compound; case; functional; remark; ΔE(Ag_Rh–V_Rh) vs. the lowest-energy Ag configuration there [eV]
Ag migration along the Ti-terminated Rh(111)/TiN(111) coincidence interface; 16:13 coincidence cell, rotation angle 13.9°, TiN strained by -0.4% and -0.4%; RPBE; "the same calculation in r2SCAN missed its lab check; an idealized interface; metastable, as the host can rebuild around the defect"; 1.23